{"compound": "Mo2RuNi intermetallic", "space_group": "#123", "method": "rMS-RPBEl", "mean density of states in a window of roughly ±0.2 eV centred on E_F [states/eV per atom]": 0.591, "average Fermi velocity [10⁵ m/s]": 5.196}
{"compound": "LaInSe2", "space_group": "Pmn21", "method": "r²SCAN", "calculated lowest direct band-gap energy E_dir [eV]": 1.557}
{"compound": "VNi5 intermetallic", "space_group": "#2", "method": "LDA", "mean density of states in a window of roughly ±0.4 eV centred on E_F [states/eV per atom]": 1.126}
{"compound": "ordered In0.25Ga0.75Sb", "space_group": "#215", "method": "GW (G₀W₀@HSE06)", "calculated bandgap energy [eV]": 0.65, "lab value": "In0.25Ga0.75Sb (alloy, F-43m): band gap 0.5 eV (polycrystal, 300 K, electrical and optical)"}
{"compound": "CaLaGa2Si2 (calcium lanthanum gallium silicide)", "space_group": "#164", "method": "r²SCAN", "mean density of states in a window of roughly ±0.4 eV centred on E_F [states/eV per atom]": 0.349, "maximum zone-centre vibrational frequency of the computational cell [cm⁻¹]": 373.3}
{"compound": "CuBiTiS4", "space_group": "Imma", "method": "PBEsol", "bulk modulus B [GPa]": 79}
{"compound": "PdNi5 intermetallic", "space_group": "#65", "method": "r2SCAN+rVV10", "volume per atom [Å^3/atom]": 11.2}
{"compound": "Ca2PdAl3", "space_group": "R-3m", "method": "r2SCAN+SOC", "enthalpy of formation [eV atom⁻¹]": -0.57}
{"compound": "WAlS4", "space_group": "C2/m", "method": "PBEsol", "mean density of states in a window of roughly ±0.4 eV centred on E_F [states/eV per atom]": 0.192, "G_H [GPa]": 49.61, "polycrystalline Young's modulus (Hill) [GPa]": 118.8, "Poisson's ratio from the Hill-averaged bulk and shear moduli": 0.198, "aggregate compressional wave velocity V_P [km s⁻¹]": 4.978, "aggregate shear-wave velocity V_S [km s⁻¹]": 3.056}
{"compound": "Al4PAsSb2", "space_group": "I-4", "method": "PET-MAD-S 1.6 (machine-learned potential)", "bulk modulus B [GPa]": 60}
{"compound": "BaCFO3Rb", "space_group": "#187", "method": "r²SCAN", "density ρ [g/cc]": 3.751, "avg. NN distance r_NN [Å]": 1.912, "lattice constant a [Å]": 5.526, "lattice parameter c [Å]": 5.052, "average of the 8 shortest interatomic distances from the Ba site [Å]": 2.716}
{"compound": "ScAl3GeO8", "space_group": "Cm", "method": "MACE-MPA-0+D3(BJ) (machine-learned potential)", "volume per atom [Å^3/atom]": 10.8}